## NbMoC2 in P-6m2
OFR2 results
remark: doubtful: it includes the strain energy of another functional's geometry
relative energy vs. P-62m ordering: -10.28 meV per atom